Ag3O4 (P21/c) | DFT-r2SCAN | mass per unit volume 7.04 g cm⁻³ | decomposition energy ΔEd (compound minus competing phases) 45 meV atom⁻¹ | cohesive energy 2.95 eV per atom | Fermi-level density of states 0.38 per eV per atom
LaIrSn (P-62m) | DFT-r2SCAN | volume per atom 23.1 Å³/atom
GdYZr3N5 (R3m) | DFT-r2SCAN (remark: the magnetic order is undecided) | maximum on-site magnetic moment 6.90 μB | saturation magnetic polarisation Js 0.63 T | absolute spin polarisation at the Fermi level 0.0 % | lowest energy among non-FM spin configurations, referenced to FM 2 meV per magnetic atom
PbHgF4 (Pmc21) | optB86b-vdW | magnetic moment per atom 0.00 Bohr magnetons per atom